Calculated properties

- Ir4CaBa(311) in F-43m: DFT-r2SCAN surface energy 1.23 J/m²
- Zn3NiTi2O9 in P3c1, (0001) surface, no spin: DFT-r2SCAN (remark: may be polar) surface energy 1.65 J/m²